Calculated properties

| Compound | Symmetry | Theory | Bulk modulus [GPa] |
|---|---|---|---|
| SrMg5As4 | P-3m1, #164 | DFT (PBEsol) | 54 |